{"compound": "InGaZnO4 quenched into the amorphous state at 3 K ps⁻¹", "system": "In atom (neighbours O at 2.03, 2.04, 2.13, 2.34 and 2.54 Å; nearest metal Zn at 3.28 Å; 2.59 Å from the defect) at an O vacancy (charge +1; the missing O was bonded to 1 In, 1 Ga and 2 Zn; nearest metals Ga at 1.8 Å, Zn at 2.1 Å, Zn at 2.5 Å, In at 2.6 Å and Ga at 3.5 Å)", "method": "HSE06 on r2SCAN geometries", "remark": "not checked against measurements; a learned potential made the glass; it may ionize in a larger cell; this method's Ga and In couplings were 30 to 70% too small in two measured radicals; the isotropic part lacks core polarization; this form is never the stable one in HSE06", "isotropic hyperfine constant A_iso of ¹¹⁵In [MHz]": 92.0, "¹¹⁵In HFCC (smallest-magnitude principal component) [MHz]": 90.0, "intermediate-magnitude principal value of the ¹¹⁵In hyperfine tensor [MHz]": 91.0, "largest-magnitude eigenvalue of the In-115 hyperfine matrix [MHz]": 95.0}
{"compound": "non-crystalline In-Zn oxide of metal composition In:Zn = 1:1", "system": "In atom (neighbours O at 2.13, 2.17, 2.18, 2.20, 2.21 and 2.58 Å; nearest metal Zn at 2.97 Å; 4.7 Å from the defect) at an O vacancy (charge +1; the missing O was bonded to 1 In and 2 Zn; nearest metals Zn at 1.7 Å, Zn at 1.9 Å, In at 2.1 Å, Zn at 3.4 Å and Zn at 3.5 Å)", "method": "r2SCAN", "remark": "not checked against measurements; a learned potential made the glass; this method's Ga and In couplings were 30 to 70% too small in two measured radicals; the isotropic part lacks core polarization; this form is never the stable one in HSE06", "isotropic hyperfine constant A_iso of ¹¹⁵In [MHz]": 40.0, "¹¹⁵In HFCC (smallest-magnitude principal component) [MHz]": 39.1, "intermediate-magnitude principal value of the ¹¹⁵In hyperfine tensor [MHz]": 39.5, "largest-magnitude eigenvalue of the In-115 hyperfine matrix [MHz]": 41.5}
{"compound": "non-crystalline In-Ga oxide of metal composition In:Ga = 3:1", "system": "In atom (neighbours O at 2.02, 2.03, 2.04 and 2.06 Å; nearest metal Ga at 3.42 Å; 2.32 Å from the defect) at an O vacancy (charge +1; the missing O was bonded to 2 In and 1 Ga; nearest metals Ga at 2.0 Å, In at 2.3 Å, In at 2.4 Å, Ga at 2.9 Å and In at 3.5 Å)", "method": "HSE06 on r2SCAN geometries", "remark": "not checked against measurements; a learned potential made the glass; it may ionize in a larger cell; this method's Ga and In couplings were 30 to 70% too small in two measured radicals; the isotropic part lacks core polarization; this form is never the stable one in HSE06", "isotropic hyperfine constant A_iso of ¹¹⁵In [MHz]": 215, "¹¹⁵In HFCC (smallest-magnitude principal component) [MHz]": 207, "intermediate-magnitude principal value of the ¹¹⁵In hyperfine tensor [MHz]": 208, "largest-magnitude eigenvalue of the In-115 hyperfine matrix [MHz]": 231}
{"compound": "amorphous indium gallium zinc oxide with an atomic ratio of In:Ga:Zn = 4:1:1", "system": "In atom (neighbours O at 2.07, 2.12, 2.13, 2.13 and 2.32 Å; nearest metal Zn at 3.10 Å; 4.06 Å from the defect) at an O vacancy (charge +1; the missing O was bonded to 2 In and 1 Ga; nearest metals In at 1.9 Å, In at 2.0 Å, Ga at 2.8 Å, In at 3.2 Å and In at 4.0 Å)", "method": "HSE06 on r2SCAN geometries", "remark": "not checked against measurements; a learned potential made the glass; it may ionize in a larger cell; this method's Ga and In couplings were 30 to 70% too small in two measured radicals; the isotropic part lacks core polarization; this form is never the stable one in HSE06", "isotropic hyperfine constant A_iso of ¹¹⁵In [MHz]": 109, "¹¹⁵In HFCC (smallest-magnitude principal component) [MHz]": 106, "intermediate-magnitude principal value of the ¹¹⁵In hyperfine tensor [MHz]": 107, "largest-magnitude eigenvalue of the In-115 hyperfine matrix [MHz]": 115}
{"compound": "amorphous indium gallium zinc oxide with an atomic ratio of In:Ga:Zn = 2:3:1", "system": "metal with the most spin at an O vacancy holding one H (charge 0; with one electron trapped on metals)", "method": "r2SCAN", "remark": "not checked against measurements; a learned potential made the glass; this method's Ga and In couplings were 30 to 70% too small in two measured radicals; the isotropic part lacks core polarization; such forms are almost never the stable ones; some sites may ionize in a larger cell", "isotropic ¹¹⁵In hyperfine coupling (mean over 4 sites where that is In) [MHz]": 3429, "¹¹⁵In isotropic hyperfine constant A_iso (lowest of the 4 sites at which that atom is In) [MHz]": 1650, "isotropic ¹¹⁵In HFCC (maximum over 4 sites with In as that atom) [MHz]": 5739, "scatter (1σ) of the isotropic ¹¹⁵In hyperfine coupling (over 4 sites where that is In) [MHz]": 1939, "isotropic ⁶⁹Ga hyperfine coupling (mean over 4 sites where that is Ga) [MHz]": 2054, "isotropic ⁶⁹Ga hyperfine coupling (lowest of 4 sites where that is Ga) [MHz]": 1492}
{"compound": "non-crystalline In-Zn oxide of metal composition In:Zn = 2:1", "system": "In atom (neighbours O at 2.09, 2.10, 2.12, 2.16 and 2.24 Å; nearest metal In at 3.06 Å; 2.15 Å from the defect) at an O vacancy (charge +1; the missing O was bonded to 3 In and 1 Zn; nearest metals In at 1.8 Å, In at 2.2 Å, Zn at 2.2 Å, In at 2.8 Å and In at 3.6 Å)", "method": "HSE06 on r2SCAN geometries", "remark": "not checked against measurements; a learned potential made the glass; it may ionize in a larger cell; this method's Ga and In couplings were 30 to 70% too small in two measured radicals; the isotropic part lacks core polarization; this form is never the stable one in HSE06", "isotropic hyperfine constant A_iso of ¹¹⁵In [MHz]": 376, "¹¹⁵In HFCC (smallest-magnitude principal component) [MHz]": 352, "intermediate-magnitude principal value of the ¹¹⁵In hyperfine tensor [MHz]": 354, "largest-magnitude eigenvalue of the In-115 hyperfine matrix [MHz]": 422}
{"compound": "amorphous In-Ga-Zn oxide (In:Ga:Zn = 10:1:1)", "system": "In atom (neighbours O at 2.08, 2.14, 2.17, 2.21, 2.27 and 2.31 Å; nearest metal In at 3.21 Å; 4.69 Å from the defect) at an O vacancy (charge +1; the missing O was bonded to 4 In; nearest metals In at 2.2 Å, In at 2.2 Å, In at 2.3 Å, In at 2.3 Å and In at 3.4 Å)", "method": "LAK on r2SCAN geometries", "remark": "not checked against measurements; a learned potential made the glass; it may ionize in a larger cell; the isotropic part lacks core polarization; this form is never the stable one in HSE06", "isotropic hyperfine constant A_iso of ¹¹⁵In [MHz]": 145, "¹¹⁵In HFCC (smallest-magnitude principal component) [MHz]": 141, "intermediate-magnitude principal value of the ¹¹⁵In hyperfine tensor [MHz]": 142, "largest-magnitude eigenvalue of the In-115 hyperfine matrix [MHz]": 151}
{"compound": "amorphous indium gallium zinc oxide with an atomic ratio of In:Ga:Zn = 5:1:6", "system": "In atom (neighbours O at 2.09, 2.13, 2.19, 2.29, 2.45 and 2.54 Å; nearest metal Zn at 2.98 Å; 5.24 Å from the defect) at an O vacancy (charge +1; the missing O was bonded to 1 In and 3 Zn; nearest metals In at 2.0 Å, Zn at 2.4 Å, Zn at 2.5 Å, Zn at 2.7 Å and Zn at 3.7 Å)", "method": "LAK on r2SCAN geometries", "remark": "not checked against measurements; a learned potential made the glass; the isotropic part lacks core polarization; this form is never the stable one in HSE06", "isotropic hyperfine constant A_iso of ¹¹⁵In [MHz]": 35.3, "¹¹⁵In HFCC (smallest-magnitude principal component) [MHz]": 33.5, "intermediate-magnitude principal value of the ¹¹⁵In hyperfine tensor [MHz]": 33.6, "largest-magnitude eigenvalue of the In-115 hyperfine matrix [MHz]": 38.9}
{"compound": "non-crystalline In-Ga oxide of metal composition In:Ga = 2:1", "system": "In atom (neighbours O at 1.95, 2.03, 2.04 and 2.07 Å; nearest metal In at 3.12 Å; 4.68 Å from the defect) at an O vacancy (charge +1; the missing O was bonded to 2 In and 1 Ga; nearest metals Ga at 1.9 Å, In at 2.0 Å, In at 2.7 Å, In at 3.3 Å and In at 3.5 Å)", "method": "LAK on r2SCAN geometries", "remark": "not checked against measurements; a learned potential made the glass; it may ionize in a larger cell; the isotropic part lacks core polarization; this form is never the stable one in HSE06", "isotropic hyperfine constant A_iso of ¹¹⁵In [MHz]": 46.0, "¹¹⁵In HFCC (smallest-magnitude principal component) [MHz]": 44.6, "intermediate-magnitude principal value of the ¹¹⁵In hyperfine tensor [MHz]": 45.2, "largest-magnitude eigenvalue of the In-115 hyperfine matrix [MHz]": 48.0}
{"compound": "amorphous indium gallium zinc oxide with an atomic ratio of In:Ga:Zn = 1:3:2", "system": "In atom (neighbours O at 2.05, 2.11, 2.13 and 2.29 Å; nearest metal Ga at 2.90 Å; 4.99 Å from the defect) with the most spin in its sphere at an O vacancy (charge +1; the missing O was bonded to 2 Ga and 1 Zn; nearest metals Zn at 2.0 Å, Ga at 2.3 Å, Ga at 2.4 Å, Ga at 3.0 Å and In at 3.4 Å)", "method": "r2SCAN", "remark": "not checked against measurements; a learned potential made the glass; this method's Ga and In couplings were 30 to 70% too small in two measured radicals; the isotropic part lacks core polarization; this form is never the stable one in HSE06", "isotropic hyperfine constant A_iso of ¹¹⁵In [MHz]": 2488, "¹¹⁵In HFCC (smallest-magnitude principal component) [MHz]": 2432, "intermediate-magnitude principal value of the ¹¹⁵In hyperfine tensor [MHz]": 2440, "largest-magnitude eigenvalue of the In-115 hyperfine matrix [MHz]": 2594}
{"compound": "amorphous indium gallium zinc oxide with an atomic ratio of In:Ga:Zn = 1:1:2", "system": "In atom (neighbours O at 2.05, 2.11, 2.15 and 2.17 Å; nearest metal Ga at 3.38 Å; 2.2 Å from the defect) at an O vacancy (charge +1; the missing O was bonded to 2 In and 1 Ga; nearest metals Ga at 1.8 Å, In at 2.2 Å, In at 2.2 Å, Ga at 3.3 Å and Ga at 3.5 Å)", "method": "LAK on r2SCAN geometries", "remark": "not checked against measurements; a learned potential made the glass; it may ionize in a larger cell; the isotropic part lacks core polarization; this form is never the stable one in HSE06", "isotropic hyperfine constant A_iso of ¹¹⁵In [MHz]": 348, "¹¹⁵In HFCC (smallest-magnitude principal component) [MHz]": 340, "intermediate-magnitude principal value of the ¹¹⁵In hyperfine tensor [MHz]": 344, "largest-magnitude eigenvalue of the In-115 hyperfine matrix [MHz]": 359}
{"compound": "non-crystalline In-Ga oxide of metal composition In:Ga = 1:2", "system": "In atom (neighbours O at 2.10, 2.16, 2.18, 2.21, 2.23 and 2.45 Å; nearest metal Ga at 3.18 Å; 4.3 Å from the defect) at an O vacancy (charge +1; the missing O was bonded to 1 In and 2 Ga; nearest metals Ga at 1.8 Å, Ga at 2.0 Å, In at 2.3 Å, In at 3.3 Å and Ga at 3.5 Å)", "method": "r2SCAN", "remark": "not checked against measurements; a learned potential made the glass; it may ionize in a larger cell; this method's Ga and In couplings were 30 to 70% too small in two measured radicals; the isotropic part lacks core polarization; this form is never the stable one in HSE06", "isotropic hyperfine constant A_iso of ¹¹⁵In [MHz]": 145, "¹¹⁵In HFCC (smallest-magnitude principal component) [MHz]": 143, "intermediate-magnitude principal value of the ¹¹⁵In hyperfine tensor [MHz]": 143, "largest-magnitude eigenvalue of the In-115 hyperfine matrix [MHz]": 149}
{"compound": "amorphous In-Ga-Zn oxide (In:Ga:Zn = 3:1:2)", "system": "In atom (neighbours O at 2.07, 2.11, 2.12, 2.20 and 2.37 Å; nearest metal Zn at 3.02 Å; 2.43 Å from the defect) at an O vacancy (charge +1; the missing O was bonded to 4 In; nearest metals In at 1.9 Å, In at 2.2 Å, In at 2.3 Å, In at 2.4 Å and Ga at 3.4 Å)", "method": "r2SCAN", "remark": "not checked against measurements; a learned potential made the glass; it may ionize in a larger cell; this method's Ga and In couplings were 30 to 70% too small in two measured radicals; the isotropic part lacks core polarization", "isotropic hyperfine constant A_iso of ¹¹⁵In [MHz]": 314, "¹¹⁵In HFCC (smallest-magnitude principal component) [MHz]": 303, "intermediate-magnitude principal value of the ¹¹⁵In hyperfine tensor [MHz]": 304, "largest-magnitude eigenvalue of the In-115 hyperfine matrix [MHz]": 335}
{"compound": "amorphous indium gallium zinc oxide with an atomic ratio of In:Ga:Zn = 2:1:1", "system": "In atom (neighbours O at 2.12, 2.13, 2.17, 2.17 and 2.32 Å; nearest metal Zn at 2.97 Å; 2.09 Å from the defect) with the most spin in its sphere at an O vacancy (charge +1; the missing O was bonded to 3 In and 1 Zn; nearest metals In at 2.1 Å, Zn at 2.2 Å, In at 2.3 Å, In at 2.5 Å and Ga at 3.3 Å)", "method": "r2SCAN", "remark": "not checked against measurements; a learned potential made the glass; it may ionize in a larger cell; this method's Ga and In couplings were 30 to 70% too small in two measured radicals; the isotropic part lacks core polarization; this form is never the stable one in HSE06", "isotropic hyperfine constant A_iso of ¹¹⁵In [MHz]": 1520, "¹¹⁵In HFCC (smallest-magnitude principal component) [MHz]": 1481, "intermediate-magnitude principal value of the ¹¹⁵In hyperfine tensor [MHz]": 1481, "largest-magnitude eigenvalue of the In-115 hyperfine matrix [MHz]": 1599}
{"compound": "non-crystalline In-Zn oxide of metal composition In:Zn = 1:2", "system": "In atom (neighbours O at 2.08, 2.14, 2.15, 2.15 and 2.27 Å; nearest metal Zn at 3.05 Å; 4.98 Å from the defect) at an O vacancy (charge +1; the missing O was bonded to 1 In and 2 Zn; nearest metals Zn at 1.9 Å, In at 2.0 Å, Zn at 2.9 Å, Zn at 3.3 Å and Zn at 3.4 Å)", "method": "LAK on r2SCAN geometries", "remark": "not checked against measurements; a learned potential made the glass; it may ionize in a larger cell; the isotropic part lacks core polarization; this form is never the stable one in HSE06", "isotropic hyperfine constant A_iso of ¹¹⁵In [MHz]": 44.3, "¹¹⁵In HFCC (smallest-magnitude principal component) [MHz]": 43.1, "intermediate-magnitude principal value of the ¹¹⁵In hyperfine tensor [MHz]": 43.2, "largest-magnitude eigenvalue of the In-115 hyperfine matrix [MHz]": 46.5}
{"compound": "amorphous indium gallium zinc oxide with an atomic ratio of In:Ga:Zn = 4:2:3", "system": "In atom (neighbours O at 2.08, 2.08, 2.10, 2.14 and 2.22 Å; nearest metal Zn at 2.97 Å; 3.18 Å from the defect) at interstitial H (charge 0; as H on metal; nearest metals Zn at 1.7 Å, In at 2.4 Å, Zn at 3.0 Å, In at 3.2 Å and Zn at 3.2 Å)", "method": "r2SCAN", "remark": "a learned potential made the glass; the structure isn't a minimum in HSE06; this method's Ga and In couplings were 30 to 70% too small in two measured radicals; the isotropic part lacks core polarization; this form is never the stable one in HSE06", "isotropic hyperfine constant A_iso of ¹¹⁵In [MHz]": -31.9, "¹¹⁵In HFCC (smallest-magnitude principal component) [MHz]": -31.4, "intermediate-magnitude principal value of the ¹¹⁵In hyperfine tensor [MHz]": -31.8, "largest-magnitude eigenvalue of the In-115 hyperfine matrix [MHz]": -32.6}
{"compound": "amorphous indium gallium zinc oxide with an atomic ratio of In:Ga:Zn = 3:1:1", "system": "In atom (neighbours O at 2.06, 2.10, 2.11, 2.12 and 2.24 Å; nearest metal In at 3.19 Å; 2.28 Å from the defect) at an O vacancy (charge +1; the missing O was bonded to 4 In; nearest metals In at 2.2 Å, In at 2.2 Å, In at 2.3 Å, In at 2.3 Å and Ga at 3.8 Å)", "method": "r2SCAN", "remark": "not checked against measurements; a learned potential made the glass; it may ionize in a larger cell; this method's Ga and In couplings were 30 to 70% too small in two measured radicals; the isotropic part lacks core polarization; this form is never the stable one in HSE06", "isotropic hyperfine constant A_iso of ¹¹⁵In [MHz]": 79.3, "¹¹⁵In HFCC (smallest-magnitude principal component) [MHz]": 75.6, "intermediate-magnitude principal value of the ¹¹⁵In hyperfine tensor [MHz]": 76.8, "largest-magnitude eigenvalue of the In-115 hyperfine matrix [MHz]": 85.3}
{"compound": "amorphous indium gallium zinc oxide with an atomic ratio of In:Ga:Zn = 2:1:2", "system": "In atom (neighbours O at 2.13, 2.19, 2.22, 2.22, 2.39 and 2.53 Å; nearest metal Zn at 2.92 Å; 4.74 Å from the defect) at interstitial H (charge 0; as H on metal; nearest metals Zn at 1.7 Å, Ga at 2.0 Å, In at 2.9 Å, In at 3.0 Å and Ga at 3.2 Å)", "method": "LAK on r2SCAN geometries", "remark": "a learned potential made the glass; the structure isn't a minimum in HSE06; the isotropic part lacks core polarization; this form is never the stable one in HSE06", "isotropic hyperfine constant A_iso of ¹¹⁵In [MHz]": -36.1, "¹¹⁵In HFCC (smallest-magnitude principal component) [MHz]": -32.2, "intermediate-magnitude principal value of the ¹¹⁵In hyperfine tensor [MHz]": -38.0, "largest-magnitude eigenvalue of the In-115 hyperfine matrix [MHz]": -38.2}
{"compound": "amorphous In-Ga-Zn oxide (In:Ga:Zn = 1:4:1)", "system": "In atom (neighbours O at 2.11, 2.11, 2.13, 2.21 and 2.28 Å; nearest metal Ga at 3.08 Å; 5.36 Å from the defect) at an O vacancy (charge +1; the missing O was bonded to 3 Ga; nearest metals Ga at 1.8 Å, Ga at 2.4 Å, Ga at 2.8 Å, Ga at 2.9 Å and Ga at 3.1 Å)", "method": "r2SCAN", "remark": "not checked against measurements; a learned potential made the glass; this method's Ga and In couplings were 30 to 70% too small in two measured radicals; the isotropic part lacks core polarization; this form is never the stable one in HSE06", "isotropic hyperfine constant A_iso of ¹¹⁵In [MHz]": 40.8, "¹¹⁵In HFCC (smallest-magnitude principal component) [MHz]": 39.0, "intermediate-magnitude principal value of the ¹¹⁵In hyperfine tensor [MHz]": 39.2, "largest-magnitude eigenvalue of the In-115 hyperfine matrix [MHz]": 44.0}
{"compound": "amorphous indium gallium zinc oxide with an atomic ratio of In:Ga:Zn = 5:1:3", "system": "In atom (neighbours O at 2.03, 2.05, 2.14, 2.16 and 2.46 Å; nearest metal Zn at 2.90 Å; 4.42 Å from the defect) at an O vacancy (charge +1; the missing O was bonded to 2 In, 1 Ga and 1 Zn; nearest metals Ga at 1.8 Å, Zn at 2.0 Å, In at 2.5 Å, In at 3.0 Å and Ga at 3.5 Å)", "method": "LAK on r2SCAN geometries", "remark": "not checked against measurements; a learned potential made the glass; the isotropic part lacks core polarization; this form is never the stable one in HSE06", "isotropic hyperfine constant A_iso of ¹¹⁵In [MHz]": -27.8, "¹¹⁵In HFCC (smallest-magnitude principal component) [MHz]": -26.9, "intermediate-magnitude principal value of the ¹¹⁵In hyperfine tensor [MHz]": -27.9, "largest-magnitude eigenvalue of the In-115 hyperfine matrix [MHz]": -28.4}
{"compound": "amorphous indium gallium zinc oxide with an atomic ratio of In:Ga:Zn = 1:2:1", "system": "In atom (neighbours O at 2.03, 2.10, 2.13, 2.23 and 2.31 Å; nearest metal Ga at 2.86 Å; 4.9 Å from the defect) at an O vacancy holding one H (charge 0; as H on metal; the missing O was bonded to 1 In and 2 Ga; nearest metals Ga at 1.9 Å, In at 2.1 Å, Ga at 2.6 Å, Zn at 2.7 Å and In at 3.3 Å)", "method": "HSE06 on r2SCAN geometries", "remark": "not checked against measurements; a learned potential made the glass; this method's Ga and In couplings were 30 to 70% too small in two measured radicals; the isotropic part lacks core polarization; this form is never the stable one in HSE06", "isotropic hyperfine constant A_iso of ¹¹⁵In [MHz]": 66.9, "¹¹⁵In HFCC (smallest-magnitude principal component) [MHz]": 63.3, "intermediate-magnitude principal value of the ¹¹⁵In hyperfine tensor [MHz]": 63.9, "largest-magnitude eigenvalue of the In-115 hyperfine matrix [MHz]": 73.6}
{"compound": "amorphous indium gallium zinc oxide with an atomic ratio of In:Ga:Zn = 2:1:3", "system": "In atom (neighbours O at 2.02, 2.14, 2.15, 2.20 and 2.20 Å; nearest metal Zn at 2.85 Å; 2.49 Å from the defect) at an O vacancy (charge +1; the missing O was bonded to 1 In, 1 Ga and 2 Zn; nearest metals Ga at 1.8 Å, Zn at 2.2 Å, Zn at 2.3 Å, In at 2.5 Å and Zn at 3.5 Å)", "method": "LAK on r2SCAN geometries", "remark": "not checked against measurements; a learned potential made the glass; the isotropic part lacks core polarization; this form is never the stable one in HSE06", "isotropic hyperfine constant A_iso of ¹¹⁵In [MHz]": 32.2, "¹¹⁵In HFCC (smallest-magnitude principal component) [MHz]": 27.8, "intermediate-magnitude principal value of the ¹¹⁵In hyperfine tensor [MHz]": 28.0, "largest-magnitude eigenvalue of the In-115 hyperfine matrix [MHz]": 40.8}
{"compound": "amorphous In-Ga oxide (In:Ga = 1:5)", "system": "In atom (neighbours O at 2.02, 2.02, 2.07 and 2.09 Å; nearest metal Ga at 3.37 Å; 5.76 Å from the defect) at interstitial H (charge 0; as a hydroxyl; nearest metals Ga at 2.1 Å, Ga at 2.4 Å, In at 2.7 Å, Ga at 2.7 Å and Ga at 3.3 Å)", "method": "LAK on r2SCAN geometries", "remark": "not checked against measurements; a learned potential made the glass; the isotropic part lacks core polarization; this form is never the stable one in HSE06", "isotropic hyperfine constant A_iso of ¹¹⁵In [MHz]": 39.0, "¹¹⁵In HFCC (smallest-magnitude principal component) [MHz]": 38.7, "intermediate-magnitude principal value of the ¹¹⁵In hyperfine tensor [MHz]": 38.9, "largest-magnitude eigenvalue of the In-115 hyperfine matrix [MHz]": 39.4}
{"compound": "non-crystalline In-Zn oxide of metal composition In:Zn = 1:3", "system": "In atom (neighbours O at 2.07, 2.16, 2.19, 2.21 and 2.24 Å; nearest metal Zn at 2.93 Å; 2.05 Å from the defect) at an O vacancy (charge +1; the missing O was bonded to 1 In and 3 Zn; nearest metals Zn at 1.6 Å, In at 2.1 Å, Zn at 2.1 Å, Zn at 2.5 Å and Zn at 3.1 Å)", "method": "r2SCAN", "remark": "not checked against measurements; a learned potential made the glass; it may ionize in a larger cell; this method's Ga and In couplings were 30 to 70% too small in two measured radicals; the isotropic part lacks core polarization; this form is never the stable one in HSE06", "isotropic hyperfine constant A_iso of ¹¹⁵In [MHz]": 271, "¹¹⁵In HFCC (smallest-magnitude principal component) [MHz]": 263, "intermediate-magnitude principal value of the ¹¹⁵In hyperfine tensor [MHz]": 265, "largest-magnitude eigenvalue of the In-115 hyperfine matrix [MHz]": 284}
{"compound": "amorphous In-Zn oxide (In:Zn = 5:1)", "system": "In atom (neighbours O at 2.15, 2.16, 2.18, 2.20, 2.22 and 2.27 Å; nearest metal In at 3.04 Å; 5.94 Å from the defect) at an O vacancy holding one H (charge 0; as H on metal; the missing O was bonded to 3 In and 1 Zn; nearest metals Zn at 2.1 Å, In at 2.1 Å, In at 2.2 Å, In at 2.4 Å and In at 3.4 Å)", "method": "LAK on r2SCAN geometries", "remark": "not checked against measurements; a learned potential made the glass; it may ionize in a larger cell; the isotropic part lacks core polarization; this form is never the stable one in HSE06", "isotropic hyperfine constant A_iso of ¹¹⁵In [MHz]": 33.8, "¹¹⁵In HFCC (smallest-magnitude principal component) [MHz]": 33.1, "intermediate-magnitude principal value of the ¹¹⁵In hyperfine tensor [MHz]": 33.6, "largest-magnitude eigenvalue of the In-115 hyperfine matrix [MHz]": 34.8}